{"formula": "PtNi3Si4", "sg": "No. 6", "case": "V_Ni× center (site 3 of 3), cell size N_atoms = 32", "xc": "r2SCAN", "density of states within about 0.4 eV of the Fermi level [states/eV per atom]": 0.289}